Calculated properties

RPBE run on LaY5Al2O12 (Cm) finished: effective mass of electrons = 0.59 m_0
r2SCAN+rVV10 run on ScInN2, slab model of the (11-20) surface, ca. 7 Å thick, outermost scandium exchanged for yttrium finished: E_vac − E_VBM = 4.25 eV